First-principles data

| Crystal | System | Method | Remark | Theoretical mean energy of the majority-spin In s level in the gap above the valence band edge [eV] | Theoretical lower edge of the majority-spin In s in-gap level relative to the valence band maximum [eV] | Theoretical upper edge of the majority-spin In s in-gap level relative to the VBM [eV] | Occupation of the majority-spin In s level in the band gap [%] | on-site In contribution to the majority-channel In s state in the forbidden gap [%] |
|---|---|---|---|---|---|---|---|---|
| ZnTe (F-43m) with In on 3.12% of the Zn sites (5.6×10²⁰ cm⁻³) | periodic array of neutral dopants, at the undoped r2SCAN+rVV10 lattice, no spin-orbit coupling | TASK on r2SCAN geometries | not checked against measurements | 1.97 | 1.71 | 2.04 | 100 | 28 |